Simulation summary

r²SCAN+rVV10 gives a C atom (in C8H13Pt; bonded to H, 2 C and Pt; one of 4 alike) of the adsorbed product of the step Pt(MeCp)Me3 → Pt(MeCp)Me2* + Me* on Cu(111) (clean surface) (surface coverage 1.14 nm⁻²) (remark: the product may have lower forms) a carbon–hydrogen bond length of 1.08 Å, a C-C bond length (min) of 1.42 Å, a longest C–C bond length of 1.43 Å, a carbon–platinum bond length of 2.38 Å and a height along the surface normal, measured from the adsorbate-free slab's topmost heavy atom of 4.7 Å.
r²SCAN+rVV10 gives a C atom (in C6H16N, which has no bond to the surface; bonded to 2 H, N and C; one of 3 alike) of reacted NEt3 (turned into C6H16N (with H from the slab, with no bond to the surface)) on hydroxylated anatase TiO2(001), with 4.7 terminal OH per nm² (coverage 0.78 per nm²) (remark: the real surface's full reconstruction is left out; other products may be lower) a carbon–hydrogen bond length of 1.09 Å, a carbon–nitrogen bond length of 1.50 Å, a d_C-C of 1.51 Å and a height along the surface normal, measured from the adsorbate-free slab's topmost heavy atom of 2.6 Å.
r²SCAN+rVV10 gives a C atom (in a molecule with no bond to the surface; bonded to 3 H and C; one of 2 alike) of intact adsorbed Ru(EtCp)2 on Ru(0001) with one fcc-bound H atom per top-layer Ru atom (surface coverage 0.99 nm⁻²) a carbon–hydrogen bond length of 1.09 Å, a d_C-C of 1.53 Å and a height along the surface normal, measured from the adsorbate-free slab's topmost heavy atom of 4.0 Å.
r²SCAN+rVV10 predicts that a C atom (in C2H6Al; bonded to 3 H and Al; C-Al 1.95 Å) of the adsorbed product of the step AlMe3 → AlMe2* + Me* on bare InAs(110) (coverage 0.64 per nm²) (remark: the product may have lower forms) has a carbon–hydrogen bond length of 1.09 Å and a height along the surface normal, measured from the adsorbate-free slab's topmost heavy atom of 2.9 Å.